First-principles data

compound, space group, system, method, remark, result
m-HfO₂, -, "P substituting for Hf, charge state -1, P relaxed off-center", GGA-PBEsol, -, interatomic distance between P and the 4th nearest of the oxygen atoms neighboring it or its starting position 2.67 Å; P–O bond-stretching force constant (4th closest O atom among the neighbours of P and of its original site) -0.5 eV/Å²; interatomic distance between P and the 5th nearest of the oxygen atoms neighboring it or its starting position 2.70 Å; P–O bond-stretching force constant (5th closest O atom among the neighbours of P and of its original site) -0.4 eV/Å²; interatomic distance between P and the 6th nearest of the oxygen atoms neighboring it or its starting position 2.71 Å; P–O bond-stretching force constant (6th closest O atom among the neighbours of P and of its original site) -0.7 eV/Å²
ZnInGaO₄, "R3m, #160", "P substituting for In, modeled as ordered, charge state q = +2", GGA-PBEsol, its small supercell probably lowers the symmetry, d(P–O) for the 6th nearest O atom 1.82 Å; spring constant along the line from phosphorus to the 6th closest oxygen atom -0.6 eV/Å²